When the aqueous cleavage of the Ge-O bond of Ge(GeH3)(OH)2-OGeH3 (a cluster model of germanium's native oxide) by HF with H3O⁺ (associative reaction path, 1 M etchant as a preformed complex, 3 added explicit waters) is calculated with PBE0-D3(BJ)/SMD//B3LYP-D4 (remark: this method missed its lab check; the change with temperature is unreliable), the decadic logarithm of the Eyring–Polanyi rate per bond in s⁻¹ at 80 °C with the pre-formed etchant complex at 1 mol dm⁻³ is 7.1.